Relaxed structures from a DFT study of Fe on Si's site at the C core of the basal 30° Shockley partial in SiC (P63mc)

They can include metastable forms and reference structures, such as a clean host or a free molecule. Learned potentials proposed many of the starting structures, and made any amorphous part.

The defect in the dipole's cell (C448FeSi447, charge +1, net moment 3 μB), relaxed in r2SCAN:
896
Lattice="19.1785 -20.1684 -0.681 18.2296 20.1684 0.7312 0 0 12.3107" pbc="T T T"
Si 20.818 -2.201 0.134
C 15.375 -0.338 0.072
Si 11.847 0.244 0.064
C 17.269 -17.957 0.189
Si 20.834 -17.332 0.195
C 20.886 -15.442 0.248
C 20.898 -5.354 0.243
Si 19.106 -4.731 0.23
C 19.054 -2.835 0.158
C 24.435 -2.799 0.187
Si 15.49 -2.228 0.194
Si 26.212 -2.146 0.203
C 15.552 -15.435 0.284
Si 19.113 -14.809 0.259
C 19.14 -12.914 0.29
C 24.5 -12.925 0.312
Si 15.586 -12.289 0.325
Si 20.925 -12.289 0.291
C 15.593 -10.405 0.327
C 20.932 -10.398 0.302
Si 17.37 -9.774 0.303
Si 22.713 -9.763 0.323
C 17.364 -7.882 0.286
C 22.706 -7.861 0.317
Si 15.585 -7.266 0.302
Si 20.919 -7.245 0.284
C 15.567 -5.383 0.275
Si 13.786 -4.773 0.324
Si 24.474 -4.698 0.278
C 13.749 -2.886 0.296
C 13.805 -12.904 0.365
C 10.257 -10.391 0.431
C 26.287 -10.402 0.382
Si 12.037 -9.776 0.379
Si 28.07 -9.769 0.447
C 12.034 -7.896 0.362
Si 10.253 -7.29 0.426
Si 26.285 -7.214 0.39
C 10.248 -5.42 0.436
C 26.281 -5.3 0.357
Si 10.245 -2.342 0.381
C 28.067 -7.855 0.473
Si 8.476 -4.79 0.508
Si 29.896 -4.702 0.539
C 31.673 -5.35 0.593
C 8.481 -2.913 0.554
C 29.938 -2.801 0.597
Si 8.65 0.245 0.632
C 3.22 -2.844 0.669
Si 4.998 -2.221 0.658
Si 31.754 -2.194 0.685
C 5.073 -0.326 0.755
C 31.877 -0.298 0.831
Si 3.324 0.314 0.78
Si 35.421 0.321 0.835
Si 30.147 0.349 0.901
C 3.424 2.204 0.873
Si 7.046 2.791 0.939
C 8.843 2.115 0.99
C 30.203 2.243 1.022
Si 33.741 2.846 0.958
C 7.088 4.687 0.994
Si 5.301 5.34 0.963
Si 7.11 7.861 1.038
Si 28.485 2.974 1.143
Si 10.695 5.296 1.116
Si 32.019 5.376 1.069
C 10.688 7.211 1.119
C 12.493 4.677 1.246
C 28.489 4.825 1.164
Si 26.708 5.423 1.243
C 26.708 7.297 1.234
Si 12.471 7.85 1.198
Si 28.487 7.905 1.175
C 12.464 9.752 1.21
Si 24.926 10.4 1.231
C 24.929 12.281 1.229
Si 12.473 12.921 1.244
C 24.997 2.254 1.32
Si 12.52 2.779 1.341
C 23.182 4.754 1.323
Si 16.074 5.346 1.318
Si 21.402 5.374 1.341
C 16.051 7.243 1.276
C 21.383 7.265 1.308
Si 17.826 7.875 1.3
Si 23.152 7.898 1.285
C 17.817 9.764 1.29
C 23.149 9.777 1.268
Si 14.248 10.388 1.257
Si 19.596 10.399 1.292
C 14.253 12.29 1.279
C 19.604 12.293 1.301
Si 17.828 12.914 1.308
Si 23.159 12.909 1.274
C 17.853 14.805 1.339
C 23.175 14.793 1.306
Si 16.082 15.437 1.337
Si 21.411 15.432 1.34
Si 25.069 0.358 1.447
C 14.337 2.184 1.413
C 19.704 2.215 1.425
Si 17.914 2.835 1.42
Si 23.219 2.868 1.373
C 17.864 4.724 1.352
C 16.132 17.334 1.397
Si 17.923 17.963 1.417
C 23.346 -0.298 1.53
Si 19.804 0.32 1.531
C 18.002 19.859 1.495
C 18.054 -0.324 1.567
Si 14.448 0.294 1.596
C 19.93 -17.959 1.719
Si 18.167 -17.328 1.737
C 16.396 -2.849 1.733
C 21.732 -2.823 1.695
Si 18.151 -2.212 1.685
Si 23.501 -2.184 1.691
C 12.665 -0.359 1.701
C 18.214 -15.44 1.792
Si 16.447 -14.805 1.823
Si 21.791 -14.814 1.796
C 21.818 -12.915 1.828
Si 18.252 -12.29 1.834
Si 23.605 -12.293 1.849
C 18.26 -10.403 1.84
Si 20.039 -9.768 1.838
C 20.032 -7.872 1.825
Si 18.249 -7.255 1.818
C 18.228 -5.366 1.782
C 23.583 -5.334 1.819
Si 16.444 -4.743 1.795
Si 21.782 -4.719 1.775
C 27.205 -2.724 1.818
Si 12.832 -2.243 1.821
C 16.471 -12.914 1.855
Si 12.924 -12.275 1.915
C 12.927 -10.399 1.91
C 23.609 -10.395 1.867
Si 14.703 -9.774 1.869
Si 25.393 -9.76 1.911
C 14.696 -7.884 1.85
C 25.388 -7.848 1.918
Si 12.915 -7.273 1.89
Si 23.597 -7.231 1.86
C 12.896 -5.389 1.878
Si 27.191 -4.66 1.903
Si 9.364 -9.775 1.98
C 9.362 -7.901 1.97
Si 7.589 -7.278 2.03
Si 28.966 -7.226 2.03
C 28.976 -5.318 2.047
Si 11.117 -4.769 1.959
C 11.073 -2.847 1.977
C 7.597 -5.403 2.056
Si 5.838 -4.75 2.113
Si 7.66 -2.261 2.134
Si 29.047 -2.168 2.135
Si 32.582 -4.724 2.156
C 5.874 -2.856 2.173
C 32.632 -2.825 2.223
Si 2.348 -2.208 2.219
C 7.813 -0.369 2.219
Si 34.433 -2.202 2.264
C 2.419 -0.313 2.297
Si 0.667 0.319 2.316
Si 6.018 0.289 2.289
C 29.26 -0.292 2.437
C 34.52 -0.306 2.362
Si 32.765 0.33 2.396
Si 27.626 0.55 2.386
C 6.122 2.176 2.446
Si 4.341 2.822 2.43
C 32.845 2.219 2.492
C 4.392 4.715 2.486
Si 9.778 2.729 2.616
Si 31.097 2.865 2.563
C 9.789 4.647 2.621
C 31.125 4.75 2.614
Si 7.999 5.311 2.557
C 8.007 7.223 2.582
Si 9.791 7.85 2.648
C 27.615 2.365 2.704
Si 29.371 5.42 2.695
C 29.375 7.295 2.705
C 9.786 9.756 2.675
Si 11.569 10.391 2.74
Si 25.846 2.924 2.828
C 25.826 4.792 2.8
Si 13.394 5.328 2.787
Si 24.051 5.4 2.846
C 13.374 7.23 2.751
C 18.72 7.255 2.846
C 24.042 7.282 2.822
Si 15.153 7.865 2.804
Si 20.492 7.885 2.845
Si 25.816 7.905 2.78
C 15.144 9.758 2.802
C 20.486 9.771 2.83
C 25.815 9.777 2.762
Si 16.925 10.394 2.827
Si 22.261 10.403 2.812
C 11.569 12.3 2.768
C 16.932 12.291 2.842
C 22.268 12.291 2.815
Si 15.153 12.914 2.828
Si 20.495 12.915 2.841
C 11.604 2.133 2.884
C 22.357 2.23 2.931
Si 15.239 2.823 2.94
C 15.19 4.712 2.858
C 20.527 4.736 2.891
Si 18.744 5.361 2.884
C 15.178 14.808 2.86
C 20.517 14.802 2.873
Si 18.75 15.436 2.888
C 18.795 17.33 2.946
C 26.055 -0.249 3.003
Si 22.447 0.337 3.049
C 17.038 2.205 2.969
Si 20.574 2.848 2.95
C 15.407 -0.337 3.123
C 20.702 -0.312 3.091
Si 17.151 0.31 3.083
C 19.053 -2.835 3.238
Si 20.816 -2.2 3.213
C 17.269 -17.957 3.267
Si 20.835 -17.332 3.27
C 20.886 -15.442 3.325
Si 19.113 -14.809 3.336
C 15.566 -5.378 3.35
C 20.897 -5.354 3.322
Si 19.106 -4.73 3.309
C 13.748 -2.871 3.343
C 24.449 -2.788 3.263
Si 15.495 -2.225 3.259
Si 26.235 -2.126 3.285
Si 11.792 0.254 3.294
C 15.552 -15.435 3.361
C 13.806 -12.904 3.443
C 19.14 -12.914 3.368
C 24.498 -12.922 3.39
Si 15.586 -12.288 3.402
Si 20.925 -12.289 3.368
C 15.593 -10.405 3.402
C 20.932 -10.398 3.38
Si 17.37 -9.773 3.38
Si 22.713 -9.763 3.4
C 12.033 -7.895 3.44
C 17.363 -7.881 3.362
C 22.706 -7.862 3.395
Si 15.584 -7.264 3.379
Si 20.919 -7.245 3.362
C 26.283 -5.3 3.434
Si 13.786 -4.762 3.392
Si 24.479 -4.692 3.355
C 10.256 -10.39 3.51
C 26.287 -10.402 3.459
Si 12.037 -9.776 3.456
Si 28.07 -9.768 3.524
Si 10.253 -7.289 3.495
Si 26.285 -7.214 3.467
C 10.249 -5.419 3.506
C 28.067 -7.855 3.55
Si 8.477 -4.792 3.595
Si 29.894 -4.703 3.621
Si 10.231 -2.319 3.616
C 31.672 -5.35 3.671
C 8.476 -2.917 3.66
C 3.22 -2.844 3.742
C 29.934 -2.801 3.685
Si 4.999 -2.221 3.728
Si 31.749 -2.19 3.768
C 5.08 -0.326 3.802
Si 3.327 0.313 3.839
C 31.856 -0.293 3.924
Si 8.592 0.264 3.854
Si 35.424 0.321 3.913
C 3.425 2.203 3.948
Si 30.106 0.359 3.996
Si 7.033 2.805 4.022
Si 33.742 2.847 4.036
Si 5.297 5.345 4.041
C 8.81 2.14 4.083
C 30.205 2.242 4.105
C 7.08 4.697 4.073
Si 32.02 5.376 4.146
Si 7.11 7.862 4.115
C 10.22 -0.505 4.166
Si 28.48 2.932 4.228
C 28.485 4.802 4.246
Si 10.698 5.3 4.189
C 10.69 7.214 4.195
C 12.503 4.691 4.316
Si 26.71 5.418 4.321
C 26.709 7.295 4.312
Si 12.472 7.854 4.275
Si 28.486 7.907 4.253
C 12.465 9.754 4.288
C 23.149 9.777 4.346
Si 14.249 10.389 4.335
Si 24.926 10.401 4.309
C 24.929 12.282 4.307
Si 12.473 12.921 4.322
C 24.998 2.263 4.394
Si 12.539 2.8 4.407
Si 23.22 2.869 4.449
C 17.864 4.725 4.431
C 23.181 4.754 4.4
Si 16.076 5.35 4.396
Si 21.402 5.375 4.418
C 16.052 7.246 4.354
C 21.383 7.265 4.386
Si 17.827 7.876 4.378
Si 23.152 7.898 4.363
C 17.818 9.765 4.368
Si 19.596 10.399 4.37
C 14.253 12.291 4.357
C 19.604 12.293 4.379
Si 17.828 12.915 4.386
Si 23.159 12.91 4.35
C 17.853 14.805 4.418
C 23.175 14.793 4.381
Si 16.082 15.437 4.415
Si 21.41 15.432 4.416
Si 25.11 0.376 4.507
C 14.359 2.192 4.484
C 19.705 2.215 4.504
Si 17.916 2.836 4.499
C 16.133 17.333 4.475
Si 17.924 17.963 4.495
C 18.05 -0.321 4.647
C 23.367 -0.289 4.594
Si 19.801 0.32 4.612
C 18.003 19.859 4.575
C 12.854 -0.366 4.74
Si 14.544 0.299 4.652
C 19.933 -17.96 4.797
Si 18.168 -17.33 4.815
C 16.388 -2.844 4.811
C 21.736 -2.819 4.77
Si 18.147 -2.21 4.763
Si 23.506 -2.177 4.764
C 18.215 -15.44 4.87
Si 16.447 -14.805 4.901
Si 21.788 -14.81 4.874
C 16.47 -12.913 4.933
C 21.816 -12.913 4.905
Si 18.252 -12.29 4.912
Si 23.604 -12.293 4.927
C 18.259 -10.402 4.918
C 23.609 -10.395 4.946
Si 14.708 -9.778 4.947
Si 20.038 -9.768 4.916
C 14.706 -7.894 4.927
C 20.03 -7.872 4.903
Si 18.247 -7.254 4.895
Si 23.598 -7.231 4.936
C 18.224 -5.365 4.859
C 23.584 -5.334 4.894
Si 16.439 -4.739 4.873
Si 21.784 -4.717 4.852
C 27.197 -2.732 4.899
Si 12.878 -2.259 4.889
Si 12.925 -12.274 4.993
C 12.929 -10.398 4.987
Si 25.393 -9.76 4.989
C 9.365 -7.89 5.049
C 25.388 -7.847 4.995
Si 12.931 -7.287 4.967
C 12.93 -5.418 4.953
Si 11.156 -4.836 5.03
Si 27.189 -4.663 4.981
C 11.172 -3.006 5.039
Si 9.365 -9.77 5.058
Si 7.588 -7.276 5.109
Si 28.966 -7.227 5.108
C 7.592 -5.403 5.136
C 28.974 -5.321 5.125
Si 5.83 -4.755 5.191
Si 32.584 -4.725 5.233
Si 7.605 -2.249 5.212
Si 29.022 -2.155 5.216
C 5.846 -2.868 5.252
C 32.636 -2.828 5.298
Si 2.356 -2.208 5.298
Si 34.435 -2.202 5.34
C 7.618 -0.355 5.311
C 2.439 -0.313 5.375
C 34.525 -0.307 5.437
Si 0.676 0.318 5.394
Si 5.93 0.305 5.376
C 29.161 -0.263 5.502
Si 32.774 0.332 5.465
C 6.098 2.191 5.524
Si 4.33 2.834 5.509
C 32.848 2.22 5.57
Si 31.1 2.867 5.637
C 4.386 4.722 5.564
Si 8 5.314 5.632
Si 9.797 2.746 5.677
C 9.795 4.657 5.695
C 31.126 4.752 5.69
C 8.007 7.225 5.659
Si 9.791 7.851 5.725
C 27.591 2.368 5.78
Si 29.373 5.422 5.764
C 13.374 7.233 5.83
C 29.377 7.296 5.78
C 9.787 9.757 5.753
C 25.816 9.78 5.84
Si 11.569 10.392 5.818
C 11.57 12.3 5.846
C 10.253 -0.507 5.908
C 11.638 2.161 5.931
Si 25.833 2.931 5.905
C 15.19 4.717 5.937
C 25.822 4.797 5.88
Si 13.395 5.333 5.865
Si 24.049 5.403 5.924
C 18.721 7.255 5.924
C 24.042 7.285 5.9
Si 15.154 7.867 5.882
Si 20.493 7.886 5.923
Si 25.817 7.906 5.856
C 15.144 9.759 5.88
C 20.486 9.771 5.908
Si 16.926 10.394 5.904
Si 22.262 10.404 5.89
C 16.932 12.291 5.919
C 22.269 12.293 5.893
Si 15.153 12.914 5.906
Si 20.496 12.916 5.919
C 15.179 14.807 5.938
C 22.36 2.23 6.009
Si 15.239 2.829 6.018
Si 20.576 2.848 6.029
C 20.528 4.736 5.969
Si 18.744 5.361 5.963
C 20.519 14.803 5.951
Si 18.751 15.436 5.967
C 18.799 17.331 6.024
C 25.961 -0.283 6.067
Si 22.456 0.337 6.119
Si 27.599 0.553 6.103
C 17.039 2.208 6.05
C 15.417 -0.328 6.224
C 20.71 -0.311 6.166
Si 11.882 0.28 6.19
Si 17.158 0.314 6.176
C 17.269 -17.957 6.345
Si 20.834 -17.332 6.35
C 19.055 -2.834 6.314
C 24.434 -2.799 6.342
Si 15.499 -2.217 6.348
Si 20.819 -2.2 6.289
C 15.552 -15.435 6.439
C 20.886 -15.442 6.403
Si 19.113 -14.809 6.414
C 19.14 -12.914 6.446
Si 20.925 -12.289 6.446
C 17.363 -7.879 6.441
Si 20.919 -7.245 6.439
C 15.564 -5.375 6.43
C 20.898 -5.353 6.398
Si 19.107 -4.73 6.385
Si 24.473 -4.698 6.434
C 13.748 -2.858 6.439
Si 26.212 -2.146 6.359
C 13.805 -12.904 6.521
C 24.499 -12.924 6.467
Si 15.586 -12.288 6.481
C 15.593 -10.404 6.482
C 20.932 -10.398 6.458
C 26.287 -10.401 6.537
Si 12.037 -9.774 6.534
Si 17.37 -9.772 6.458
Si 22.714 -9.762 6.478
C 12.033 -7.892 6.517
C 22.707 -7.86 6.472
Si 15.583 -7.261 6.456
Si 26.285 -7.214 6.545
C 26.281 -5.3 6.513
Si 13.785 -4.754 6.474
Si 10.255 -2.307 6.507
C 10.257 -10.391 6.587
Si 28.07 -9.768 6.602
C 28.067 -7.855 6.629
Si 10.254 -7.282 6.581
C 10.252 -5.407 6.59
C 31.673 -5.35 6.748
Si 8.482 -4.78 6.661
Si 29.896 -4.702 6.694
C 8.493 -2.901 6.705
C 3.223 -2.843 6.826
C 29.938 -2.801 6.752
Si 5.003 -2.22 6.814
Si 31.754 -2.194 6.84
Si 8.675 0.256 6.757
C 5.08 -0.325 6.914
Si 3.328 0.314 6.937
C 31.877 -0.298 6.986
Si 35.421 0.321 6.99
C 3.425 2.204 7.029
Si 30.147 0.349 7.056
C 8.84 2.124 7.134
Si 7.044 2.794 7.088
Si 33.741 2.846 7.114
C 7.086 4.69 7.147
Si 5.3 5.341 7.117
C 30.203 2.243 7.177
Si 32.019 5.376 7.224
Si 7.109 7.863 7.192
Si 28.485 2.974 7.298
C 28.489 4.825 7.319
Si 10.695 5.303 7.268
C 10.688 7.216 7.274
Si 28.487 7.906 7.33
C 12.498 4.696 7.394
Si 26.708 5.423 7.398
C 16.051 7.246 7.434
C 26.708 7.298 7.389
Si 12.472 7.853 7.354
Si 23.152 7.899 7.441
C 12.464 9.754 7.367
C 17.818 9.765 7.446
C 23.149 9.777 7.424
Si 14.249 10.389 7.413
Si 19.596 10.4 7.448
Si 24.926 10.401 7.387
C 14.253 12.291 7.435
C 24.929 12.283 7.386
Si 12.473 12.921 7.4
Si 23.159 12.91 7.43
C 24.996 2.254 7.475
Si 12.523 2.802 7.474
Si 23.219 2.868 7.529
C 17.864 4.726 7.51
C 23.181 4.754 7.478
Si 16.076 5.35 7.476
Si 21.402 5.374 7.497
C 21.383 7.265 7.464
Si 17.827 7.876 7.456
C 19.604 12.293 7.457
Si 17.828 12.915 7.463
C 17.853 14.805 7.495
C 23.176 14.794 7.463
Si 16.082 15.437 7.492
Si 21.412 15.432 7.496
Si 25.069 0.359 7.603
C 14.344 2.2 7.561
C 19.706 2.216 7.582
Si 17.917 2.838 7.578
C 16.132 17.334 7.553
Si 17.923 17.963 7.573
C 18.062 -0.321 7.728
C 23.345 -0.297 7.687
Si 14.48 0.311 7.729
Si 19.808 0.321 7.691
C 18.002 19.859 7.651
Si 18.153 -2.211 7.841
Si 23.501 -2.184 7.847
C 12.73 -0.333 7.79
C 19.93 -17.959 7.875
Si 18.167 -17.328 7.893
C 18.215 -15.44 7.947
C 18.228 -5.365 7.937
Si 16.444 -4.741 7.95
Si 21.782 -4.719 7.931
C 16.397 -2.847 7.888
C 21.732 -2.822 7.851
Si 16.447 -14.805 7.978
Si 21.791 -14.814 7.951
C 16.471 -12.913 8.01
C 21.818 -12.915 7.983
Si 18.252 -12.29 7.99
Si 23.605 -12.292 8.004
C 18.26 -10.402 7.995
C 23.609 -10.395 8.023
Si 14.703 -9.772 8.024
Si 20.039 -9.768 7.993
C 14.695 -7.881 8.005
C 20.031 -7.872 7.98
Si 12.914 -7.266 8.043
Si 18.249 -7.254 7.973
Si 23.597 -7.231 8.015
C 12.895 -5.378 8.028
C 23.583 -5.334 7.974
C 27.205 -2.724 7.973
Si 12.841 -2.214 7.978
Si 12.924 -12.275 8.07
C 12.927 -10.398 8.064
Si 9.364 -9.773 8.134
Si 25.393 -9.76 8.067
C 9.363 -7.897 8.124
C 25.388 -7.847 8.074
Si 11.118 -4.751 8.112
Si 27.191 -4.661 8.058
C 11.076 -2.808 8.127
Si 7.59 -7.273 8.184
Si 28.966 -7.226 8.186
C 7.602 -5.395 8.211
C 28.976 -5.318 8.202
Si 5.842 -4.746 8.268
Si 32.582 -4.724 8.311
C 5.885 -2.851 8.329
Si 7.676 -2.252 8.286
Si 29.047 -2.168 8.29
C 32.631 -2.825 8.378
Si 2.349 -2.208 8.374
Si 34.433 -2.202 8.419
C 7.852 -0.36 8.373
Si 6.034 0.291 8.443
C 2.421 -0.313 8.452
C 34.52 -0.306 8.518
Si 0.667 0.319 8.472
Si 27.625 0.55 8.543
C 29.259 -0.292 8.592
Si 32.765 0.33 8.551
C 6.126 2.178 8.6
C 32.845 2.219 8.648
Si 4.342 2.822 8.584
C 4.393 4.715 8.641
Si 31.097 2.865 8.718
Si 7.993 5.318 8.71
C 8.004 7.227 8.737
Si 9.762 2.741 8.75
C 9.78 4.658 8.772
C 31.125 4.75 8.769
Si 29.371 5.42 8.85
Si 9.79 7.851 8.803
C 9.786 9.756 8.831
C 27.615 2.365 8.859
Si 13.392 5.326 8.943
C 13.373 7.229 8.909
C 29.376 7.295 8.861
Si 25.817 7.905 8.935
C 25.815 9.778 8.918
Si 11.569 10.391 8.896
C 11.569 12.3 8.924
C 11.577 2.179 8.984
Si 25.846 2.924 8.984
C 15.188 4.712 9.016
C 20.527 4.736 9.048
C 25.827 4.792 8.956
Si 18.744 5.361 9.042
Si 24.052 5.4 9.001
C 18.72 7.255 9.002
C 24.043 7.283 8.977
Si 15.153 7.865 8.961
Si 20.492 7.885 9
C 15.143 9.758 8.958
C 20.486 9.771 8.985
Si 16.925 10.394 8.982
Si 22.261 10.404 8.967
C 16.932 12.291 8.997
C 22.268 12.292 8.971
Si 15.153 12.914 8.984
Si 20.495 12.915 8.997
C 15.178 14.808 9.015
C 20.518 14.802 9.029
Si 18.75 15.436 9.044
C 17.035 2.204 9.125
C 22.356 2.23 9.088
Si 15.235 2.823 9.094
Si 20.574 2.849 9.107
C 18.796 17.33 9.102
C 26.055 -0.249 9.158
Si 17.15 0.309 9.241
Si 22.447 0.337 9.206
C 15.403 -0.338 9.276
C 20.703 -0.312 9.25
C 17.269 -17.957 9.422
Si 20.836 -17.332 9.426
C 19.053 -2.835 9.395
C 24.449 -2.788 9.419
Si 15.495 -2.228 9.415
Si 20.816 -2.2 9.37
Si 26.235 -2.127 9.441
Fe 11.746 0.231 9.435
C 15.552 -15.435 9.516
C 20.887 -15.442 9.481
Si 19.113 -14.809 9.491
C 19.14 -12.914 9.523
C 24.497 -12.921 9.545
Si 20.925 -12.289 9.523
C 20.932 -10.398 9.535
Si 17.37 -9.773 9.535
C 17.363 -7.881 9.517
Si 15.585 -7.264 9.534
Si 20.918 -7.245 9.518
C 15.566 -5.379 9.504
C 20.897 -5.354 9.477
Si 13.787 -4.764 9.544
Si 19.106 -4.73 9.464
Si 24.479 -4.692 9.511
C 13.747 -2.875 9.497
C 13.806 -12.904 9.598
Si 15.586 -12.288 9.557
C 15.593 -10.405 9.556
C 26.287 -10.402 9.615
Si 12.037 -9.775 9.61
Si 22.713 -9.763 9.556
C 12.034 -7.893 9.593
C 22.706 -7.862 9.55
Si 10.254 -7.287 9.647
Si 26.285 -7.214 9.622
C 26.283 -5.3 9.589
C 10.256 -10.39 9.664
Si 28.07 -9.769 9.68
C 28.067 -7.855 9.706
C 10.251 -5.414 9.657
C 31.672 -5.35 9.826
Si 8.482 -4.786 9.751
Si 29.894 -4.703 9.776
C 8.487 -2.904 9.819
C 29.934 -2.801 9.841
Si 10.25 -2.312 9.79
C 3.223 -2.842 9.896
Si 5.003 -2.219 9.882
Si 31.749 -2.19 9.923
C 5.086 -0.324 9.954
Si 3.33 0.313 9.992
Si 8.601 0.288 10.024
C 31.855 -0.293 10.079
Si 35.423 0.321 10.068
C 3.427 2.203 10.103
Si 30.106 0.359 10.151
C 8.811 2.154 10.235
Si 7.03 2.811 10.177
Si 33.742 2.847 10.191
C 7.078 4.7 10.228
Si 5.296 5.346 10.197
C 30.205 2.242 10.26
Si 10.693 5.295 10.343
Si 32.02 5.376 10.301
Si 7.109 7.863 10.271
Si 28.479 2.932 10.384
C 28.485 4.802 10.401
C 10.688 7.21 10.35
Si 12.471 7.85 10.432
Si 28.486 7.908 10.408
C 12.464 9.752 10.444
C 10.208 -0.511 10.498
C 24.998 2.263 10.549
C 12.493 4.672 10.467
Si 26.711 5.418 10.476
C 16.051 7.243 10.511
C 21.384 7.265 10.541
C 26.709 7.295 10.467
Si 17.826 7.875 10.534
Si 23.153 7.899 10.518
C 17.817 9.764 10.523
C 23.15 9.777 10.501
Si 14.248 10.388 10.491
Si 19.596 10.399 10.526
Si 24.926 10.402 10.463
C 14.253 12.29 10.512
C 19.603 12.292 10.535
C 24.93 12.283 10.46
Si 12.472 12.921 10.478
Si 17.827 12.914 10.541
Si 23.159 12.911 10.505
C 23.176 14.795 10.535
C 14.343 2.176 10.634
Si 12.524 2.768 10.558
Si 23.22 2.869 10.605
C 17.862 4.723 10.587
C 23.181 4.754 10.555
Si 16.073 5.346 10.554
Si 21.402 5.375 10.574
C 17.853 14.804 10.573
Si 16.082 15.437 10.57
Si 21.411 15.433 10.571
C 16.133 17.333 10.63
Si 25.11 0.376 10.663
C 19.702 2.214 10.661
Si 17.911 2.834 10.656
Si 17.924 17.963 10.65
C 18.002 19.859 10.729
C 18.041 -0.323 10.807
C 23.368 -0.289 10.75
Si 14.508 0.284 10.787
Si 19.796 0.319 10.77
C 21.736 -2.82 10.926
Si 18.145 -2.212 10.92
Si 23.506 -2.177 10.92
C 12.825 -0.446 10.946
C 19.933 -17.96 10.952
Si 18.168 -17.329 10.97
C 18.215 -15.44 11.025
Si 21.788 -14.81 11.03
C 18.224 -5.366 11.015
C 23.584 -5.334 11.049
Si 16.438 -4.742 11.029
Si 21.785 -4.718 11.008
C 16.385 -2.846 10.968
Si 16.447 -14.805 11.056
C 16.47 -12.913 11.088
C 21.816 -12.913 11.061
Si 12.925 -12.274 11.147
Si 18.252 -12.29 11.067
Si 23.604 -12.293 11.083
C 12.928 -10.398 11.142
C 18.26 -10.403 11.073
C 23.609 -10.395 11.101
Si 14.708 -9.779 11.102
Si 20.039 -9.769 11.071
Si 25.393 -9.76 11.145
C 14.707 -7.897 11.082
C 20.03 -7.872 11.058
Si 12.932 -7.291 11.121
Si 18.247 -7.255 11.051
Si 23.598 -7.231 11.092
C 12.93 -5.424 11.107
Si 27.189 -4.663 11.136
C 27.198 -2.732 11.054
Si 12.877 -2.311 11.06
Si 9.365 -9.77 11.212
C 9.366 -7.89 11.202
C 25.388 -7.847 11.151
Si 11.153 -4.85 11.189
C 11.166 -3.023 11.209
Si 7.589 -7.277 11.262
Si 28.966 -7.228 11.263
C 7.592 -5.403 11.288
C 28.974 -5.321 11.281
Si 5.83 -4.754 11.345
Si 32.584 -4.725 11.388
C 5.847 -2.867 11.407
Si 7.605 -2.248 11.371
Si 29.022 -2.155 11.371
C 32.636 -2.828 11.453
Si 2.356 -2.208 11.452
Si 34.435 -2.202 11.495
C 7.617 -0.351 11.472
C 2.438 -0.312 11.527
Si 0.675 0.318 11.548
Si 5.926 0.308 11.531
C 34.524 -0.307 11.592
Si 32.774 0.332 11.621
C 29.161 -0.263 11.657
C 6.099 2.192 11.68
C 32.848 2.221 11.725
Si 4.331 2.834 11.665
C 4.386 4.723 11.72
Si 9.794 2.741 11.84
Si 31.1 2.867 11.793
C 31.126 4.752 11.846
Si 7.999 5.312 11.789
C 8.007 7.223 11.815
C 27.592 2.368 11.935
C 9.794 4.652 11.853
Si 29.373 5.422 11.919
C 29.376 7.296 11.935
Si 9.792 7.848 11.881
C 9.787 9.755 11.908
C 25.822 4.797 12.035
Si 13.388 5.315 12.022
C 13.371 7.221 11.985
Si 15.151 7.862 12.037
Si 25.817 7.906 12.011
C 15.142 9.756 12.036
C 25.816 9.78 11.994
Si 11.569 10.391 11.974
Si 22.262 10.404 12.044
C 11.569 12.3 12.001
C 22.269 12.293 12.048
C 10.218 -0.539 12.135
C 11.63 2.135 12.097
Si 25.833 2.932 12.06
C 15.185 4.704 12.092
C 20.527 4.736 12.124
Si 18.744 5.36 12.118
Si 24.049 5.403 12.079
C 18.721 7.254 12.079
C 24.042 7.285 12.055
Si 20.493 7.885 12.078
C 20.486 9.771 12.063
Si 16.924 10.392 12.06
C 16.931 12.29 12.075
Si 15.153 12.914 12.061
Si 20.496 12.916 12.074
C 15.179 14.807 12.093
C 20.519 14.803 12.106
Si 18.751 15.436 12.121
C 25.961 -0.283 12.222
C 17.029 2.202 12.205
C 22.359 2.23 12.164
Si 15.227 2.814 12.175
Si 20.575 2.848 12.184
C 18.799 17.331 12.179
C 20.708 -0.312 12.321
Si 17.135 0.309 12.331
Si 22.455 0.337 12.273
Si 27.599 0.553 12.259
